Computed values

Within r²SCAN+U, monoclinic F2Mn3O4 in Cm, No. 8 is found to have a mean Bader basin volume (Mn) of 7.5 Å³, a mean Bader basin volume (O) of 12.1 Å³ and a mean Bader basin volume (F) of 11.5 Å³.
Within r²SCAN+rVV10, Sr2NI in R-3m is found to have a mean Bader basin volume (Sr) of 19.5 Å³, a mean Bader basin volume (N) of 23.8 Å³ and a mean Bader basin volume (I) of 43.5 Å³.
Within r²SCAN, hexagonal Ni7Sc2 in P63/mmc, No. 194 is found to have a mean Bader basin volume (Sc) of 10.6 Å³ and a mean Bader basin volume (Ni) of 13.4 Å³.
Within r²SCAN+rVV10, monoclinic Ba4BrI2Ir in P2/m, No. 10 is found to have a mean Bader basin volume (Ba) of 31.1 Å³, a mean Bader basin volume (Ir) of 43.7 Å³, a mean Bader basin volume (I) of 53.7 Å³ and a mean Bader basin volume (Br) of 40.4 Å³.
C16H12Cl2CuN2O6 in P-1 was studied in r²SCAN+rVV10, where its mean Bader basin volume (N) equals 13.2 Å³, its mean Bader basin volume (H) equals 5.3 Å³, its mean Bader basin volume (Cu) equals 10.2 Å³, its mean Bader basin volume (C) equals 10.1 Å³, its mean Bader basin volume (O) equals 15.8 Å³ and its mean Bader basin volume (Cl) equals 17.4 Å³.
BaCa2LaIr in P4/mmm was studied in r²SCAN, where its mean Bader basin volume (Ba) equals 42.9 Å³, its mean Bader basin volume (Ca) equals 20.4 Å³, its mean Bader basin volume (La) equals 44.5 Å³ and its mean Bader basin volume (Ir) equals 58.1 Å³.
Within r²SCAN, hexagonal AcGaPd in P-6m2, No. 187 is found to have a mean Bader basin volume (Ac) of 26.3 Å³, a mean Bader basin volume (Pd) of 26.3 Å³ and a mean Bader basin volume (Ga) of 22.4 Å³.
orthorhombic CuMg2Zn in Cmcm, No. 63 was studied in r²SCAN, where its mean Bader basin volume (Mg) equals 6.8 Å³, its mean Bader basin volume (Cu) equals 30.5 Å³ and its mean Bader basin volume (Zn) equals 22.0 Å³.